* Ca5Mg (space group P4/mmm): r2SCAN interband ε_2 at 0.5 eV 59, interband ε_2 at 0.75 eV 31, interband ε_2 at 1 eV 17, interband ε_2 at 1.25 eV 9.6, interband ε_2 at 1.5 eV 5.5, interband ε_2 at 2 eV 3.7
* MgZn4In (space group F-43m): r2SCAN interband ε_2 at 3 eV 5.8, interband ε_2 at 5 eV 1.1